First-principles data

CoFeMn2Y2Ge4 (C222) by DFT-LDA (remark: doubtful: it includes the strain energy of another functional's geometry) → energy of mixing from YMnFeGe2 and YMnCoGe2 in the I-4m2 structure 1.213 meV/atom